LiPb2Sn [Fm-3m] by rev-vdW-DF2 → formation enthalpy -0.05 eV/atom
Al4Ni3Os [Im-3m] by GGA-PBEsol → formation enthalpy -0.62 eV/atom
cadmium dolomite (C2CdMgO6) by GGA-PBE → formation enthalpy -1.70 eV/atom
AlIn3P4 [P-43m] by GGA-PBEsol → formation enthalpy -0.29 eV/atom
BaMo2O8Pb [I-4] by DFT-LDA → formation enthalpy -2.49 eV/atom
SbSnTa6 [Pm-3] by PET-OMAD-S (machine-learned potential) → formation enthalpy -0.12 eV/atom
AlBTi3 [Pm-3m] by GGA-PBE → formation enthalpy -0.40 eV/atom
NaP3 [R-3m] by r2SCAN meta-GGA (remark: doubtful: it includes the strain energy of another functional's geometry) → formation enthalpy 0.20 eV/atom